Task: estimate the MACE-MPA-0 (machine-learned potential) result for AlMnNiRu [F-43m].
Answer: bulk modulus 183 GPa

Task: estimate the DFT-PBEsol result for CoCu5Ni4 [C2/m].
Answer: bulk modulus 197 GPa

Q: What does PET-OMAD-S (machine-learned potential) give for Au2BaMgZn [I-4m2]?
A: The bulk modulus is 57 GPa.

Q: What does DFT-PBEsol give for La4Mg3Sn4Zn [C2/m] (remark: doubtful: it relaxed to a cell whose proportions differ from the given one's by over 8%)?
A: The bulk modulus is 56 GPa.

Q: What does PET-OMat-S (machine-learned potential) give for MnFe8 [I4/mmm]?
A: The bulk modulus is 147 GPa.

Q: What does SevenNet-0+D3(BJ) (machine-learned potential) give for F6MgMnRb2 [P4/mmm] (remark: not the ground state)?
A: The bulk modulus is 62 GPa.

Q: What does DFT-PBEsol give for ordered Al0.5In0.5S [Pmn21]?
A: The bulk modulus is 31 GPa.

Q: What does DFT-r2SCAN give for C5Ti3V2 [C2/m]?
A: The bulk modulus is 286 GPa.